First-principles data

* Cs1 P2 Se6 Y1 in P312: r2SCAN meta-GGA r2SCAN-calculated ε_inf 4.53
* NaCa2GdFe4Ti8O24 in Pm: r2SCAN+U (remark: the magnetic order is undecided) largest local moment 6.85 μB, μ_0M 0.19 T, min(E_non-FM) − E_FM -4 meV per magnetic atom
* RbBiF4 in Ama2: r2SCAN meta-GGA r2SCAN-calculated ε_inf 2.36
* chalcopyrite zinc tin nitride, temperature: 300: Boltzmann equation in r2SCAN+rVV10 mean phonon thermal conductivity κ_ph at 300 K calculated using r2SCAN with van der Waals corrections 51.0 W/mK, minimum principal component of κ_ph(300 K) from the BTE at the r²SCAN level 49.12 W/mK, r2SCAN Boltzmann-transport lattice thermal conductivity anisotropy (highest/lowest direction) at 300 K 1.12, mean ratio of phonon line width to phonon frequency at 300 K (DFT-BTE, r2SCAN) 0.38 %, proportion of κ_L due to wave-like phonon tunnelling at 300 K (Boltzmann equation, r2SCAN) 0.70 %
* Sb2 Zn1 in P4_12_12, temperature: 600, bands: hse06, doping: 19: Boltzmann transport at a constant relaxation time (r2SCAN's bands fitted to HSE06's, with spin-orbit coupling) p-type Seebeck coefficient S (10¹⁹ cm⁻³, 600 K, CRTA) 365 uV/K, hole conductivity effective mass at 600 K and a carrier concentration of 10¹⁹ cm⁻³ 0.83 mₑ, hole Fermi-surface complexity factor (carrier density 10¹⁹ cm⁻³, T = 600 K) 1.0, power factor S²σ at optimal hole doping at 600 K for a relaxation time of 10 fs 11.6 μW/(cm K²), best-axis power factor S²σ at optimal hole doping at 600 K for a relaxation time of 10 fs 15.1 μW/(cm K²), best-to-worst-axis S²σ ratio at 600 K, at the hole concentration that maximizes the best-axis S²σ 3.3
* Fe1 O9 Re1 Sr3 V1 in P6_3mc: r2SCAN, from the optical spectrum Drude plasma frequency 1.37 eV
* Ge2 O6 Zr1 in P4_2/mnm: r2SCAN meta-GGA magnetization M 0.00 μB per atom
* CrTaO4 (chromium tantalate) in P-42_1m: r2SCAN+U volume per atom 10.9 Å³ per atom
* Be2 H6 Mg1 in P-31m: r2SCAN meta-GGA shear elastic modulus 52 GPa, elastic modulus 125 GPa
* Bi1 La3 O4 in P4/mmm: r2SCAN meta-GGA median-to-maximum ratio of the plasma frequencies along the three principal axes 0.71, solar absorption efficiency of a flat surface 61 %, visible light transmittance of a film 10 nm thick 91 %, −ε′/ε″ (633 nm) 0.00, reflectance at 633 nm 36 %, average interband ε_2 from 800 to 2500 nm 6.4
* Ir1 Os4 Ru2 in P6_3/mmc: r2SCAN meta-GGA volume per atom 13.9 Å³ per atom
* Ge3 Si4 Sn1 in I-42m: r2SCAN meta-GGA bulk modulus B 78 GPa
* K3 O7 W2 in I4/mmm: r2SCAN+rVV10 magnetization M 0.00 μB per atom
* NF3 (nitrogen trifluoride) in R3m, (0001) face: r2SCAN+rVV10 E_surf 0.08 J m⁻²
* Hg2 Se4 Si1 in I-42m: r2SCAN meta-GGA enthalpy of formation -0.37 eV atom⁻¹
* O6 Sn1 Ti1 Tl4 in P2_1/m: r2SCAN+U shear elastic modulus 13 GPa, elastic modulus 33 GPa